Q: What does ωB97M-V//ωB97X-D3(BJ) give for the gas-phase oxygen transfer Ir(hfac)(CO)2 + N2O → IrO(hfac)(CO)2 + N2 (hfac: hexafluoroacetylacetonate) (remark: this method missed its lab check on activation energies; a far lower saddle may exist)?
A: The 298 K enthalpy of the transition structure for elementary step 2 of 2 on the singlet PES relative to infinitely separated reactants is 180.2 kJ mol⁻¹.

Task: estimate the r2SCAN-D4//ωB97X-D3(BJ) result for the gas-phase ligand exchange MoO2(acac)2 + SiH3N(CH3)2 → MoO2(N(CH3)2)(acac) + SiH3OC(CH3)(CHC(CH3)(O)) (acac: acetylacetonate) (remark: not checked against measurements).
Answer: 298 K enthalpy of the transition structure for elementary step 1 of 2 on the singlet PES relative to infinitely separated reactants 69.3 kJ mol⁻¹

Task: estimate the ωB97M-V//ωB97X-D3(BJ) (ωB97X-V for some structures) result for the gas-phase ligand metathesis Mo(N(CH3)2)4 + Si2H6 → MoH(N(CH3)2)3 + CH3N(CH3)SiH2SiH3 (remark: not checked against measurements).
Answer: TS enthalpy at 298 K vs. separated reactants (triplet path, step 2 of 2) 40.9 kJ mol⁻¹

Task: estimate the r2SCAN-D4//ωB97X-D3(BJ) result for the gas-phase ligand exchange Sc(Me-amd)Cp2 + Si2H6 → ScHCp2 + CH3NC(CH3)N(CH3)SiH2SiH3 (Me-amd: N,N'-dimethylacetamidinate) (remark: not checked against measurements).
Answer: 298 K enthalpy of the transition structure for elementary step 1 of 2 on the singlet PES relative to infinitely separated reactants 48.2 kJ mol⁻¹